optB86b-vdW on r2SCAN geometries gives Os substituting for Pt (OsPt) in cubic Al2Pt (Fm-3m) (remark: not checked against measurements) a dissolution energy of Os with elemental bulk Os and Pt as reference states of 2.11 eV. rev-vdW-DF2 on r2SCAN+rVV10 geometries gives one HCl molecule in amorphous TiSi2O6 (at one cell's lowest site, centred 2.75 Å from the nearest atom of the undisturbed glass, closest contact H to O 1.65 Å) (remark: not checked against measurements; a learned potential made the glass; bonds of the glass change; for the intact gas, which may also react with the glass) a binding energy of the dissolved species in the host (free gas as zero, negative if bound) of -0.48 eV. RPBE on r2SCAN geometries predicts that Sb on Al's site in V2AlC (P63/mmc) (remark: not checked against measurements) has a dissolution energy of Sb with elemental bulk Sb and Al as reference states of 0.78 eV. r2SCAN+rVV10 gives one H2 molecule in ZrSiO4 in non-crystalline form (lowest-energy solute site in one amorphous cell, centred 2.33 Å from the nearest atom of the solute-free host, minimum solute–host separation r(H–O) = 2.07 Å) (remark: not checked against measurements; a learned potential made the glass) a binding energy of the dissolved species in the host (free gas as zero, negative if bound) of -0.06 eV and a ZPE correction to E_sol of 0.12 eV. PBEsol on rescaled r2SCAN geometries predicts that N bound to the Ti vacancy in cubic CTi (Fm-3m) (N coordinated to 5 Ti, host C in off-lattice positions, vacancy formation energy included, N referenced to N2 gas and removed Ti to elemental Ti) (remark: not checked against measurements) has a dissolution energy neglecting zero-point vibrations of 3.63 eV and a ΔE_sol (with r2SCAN ZPE correction) of 3.65 eV. DFT-r2SCAN predicts that Bi on W's site in W (Im-3m) (remark: not checked against measurements) has a solution energy of Bi relative to bulk Bi of 3.94 eV. PBEsol on r2SCAN geometries gives Be substituting for Si (BeSi) in orthorhombic Ni2Si (Pnma) (element-rich limits at μi = μi(pure element) or where a vacancy formation energy reaches zero, other compounds neglected) (remark: not checked against measurements) a solution energy of Be under Ni-rich conditions, relative to bulk Be of -1.32 eV and a solution energy of Be under Si-rich conditions, relative to bulk Be of 0.56 eV. PBEsol on r2SCAN geometries gives an excess Co atom in non-crystalline TiSi2O6 (charge state q = +2, electron chemical potential at midgap, average over the cells' most stable sites) (remark: not checked against measurements; a learned potential made the glass; the glass settled further in some cells) a solution energy referenced to bulk Co of 1.43 eV and an E_sol vs. isolated Co atom of -4.39 eV.